Computed values

SevenNet-0 (machine-learned potential) predicts that VPd2Au (space group P4/mmm, no. 123) has a C44 of 68.50 GPa, a ν_H of 0.373, a v_L (polycrystal) of 4.420 km/s, an isotropic aggregate V_S of 1.988 km/s and a θ_D^el of 268.4 K.

r2SCAN+D3(BJ) predicts that NiAs-type MgSe (space group P63/mmc) (+0.75% biaxial strain in the (0001) plane) has a strain energy of 1.121 meV atom⁻¹ and an avg. in-plane stress (+ = tension) of 1.209 GPa.

r2SCAN predicts that HfTiPt2W2 (space group Imm2, no. 44) has a formation energy of -0.34 eV/atom.

PBEsol+DMFT predicts that W3Mo (space group Fm-3m, no. 225) has a theoretical E_g of 0.00 eV.

PET-MAD-S 1.6 (machine-learned potential) predicts that CaBrF (space group F-43m) has a cell volume per atom of 22.3 Å³ per atom.

SevenNet-0 (machine-learned potential) gives BaRh3B2 (space group P6/mmm) (+2% biaxial strain in the (0001) plane) a cell volume per atom of 14.9 Å³ per atom.

rSCAN gives CaNiLiGa (space group R3m, no. 160) (on the lattice of SrNiLiGa) an electronic density of states near the Fermi level (within about 0.2 eV) of 0.633 states/eV per atom.

PBEsol gives TiCoAl (space group I4mm, no. 107) (-1% uniaxial strain along [001]) a basal-plane resistivity scaling figure of merit (ρ_0λ) of 11.95 10⁻¹⁶ Ω m², a (ρλ)_c of 13.11 10⁻¹⁶ Ω m², a strain energy of 0.549 meV atom⁻¹ and a uniaxial stress σ (positive in tension) of -1.031 GPa.